Formula & Space group & Case & Method & Remark & Result \\
\hline
bare (110) face of Mo & - & one impact of a neutral 50 eV Ar atom, impact at 75° to the surface normal on a slab at 0 K, incoming line at perpendicular distances of 1.83 and 1.43 Å from two uppermost Mo atoms, depth positive below the highest host atom and negative above & r²SCAN molecular dynamics & one trajectory, not a mean & distance from the projectile to the nearest atom at 153.8 fs 4.59 angstrom \\
rutile SnO2 & - & point defect Co_Sn, lowest-energy structure taken separately for each charge & DFT (r2SCAN) & the supercell may bias an open shell's anisotropy; not checked against measurements & algebraically smallest eigenvalue of Pij, the elastic dipole tensor, in the 0 charge state (positive if the crystal expands) -15.0 eV; intermediate eigenvalue of the elastic dipole tensor in charge state 0 (positive for lattice expansion) -13.6 eV; largest principal value of the elastic dipole tensor in charge state 0 (positive for lattice expansion) -11.6 eV \\
aqueous dissociation step [Pb(C6H5O7)(H2O)2]⁻ = [Pb(C6H4O7)(H2O)]²⁻ + H2O + H⁺ & - & ligand, in any protonation state: citrate & ωB97M-V/SMD//B3LYP-D4 with no outer waters and a literature proton hydration energy & this method missed its lab check; the method's mean absolute error on like measurements is 4.1 log units & pKa value at 25 °C 8.9; ΔrG° at 25 °C 51.0 kJ mol⁻¹ \\
wurtzite AlN & P63mc, no. 186 & point defect Pt_Al, charge 0, spin 3/2, about C3v symmetry, nucleus: Al with 4 N at 1.88 to 1.89 Å, 3.14 Å from the atom with the most spin, mean of 3 alike & r²SCAN on HSE06 geometries & - & ²⁷Al quadrupolar coupling constant 2.35 MHz; net spin within the atom's Voronoi cell 0.008 electrons \\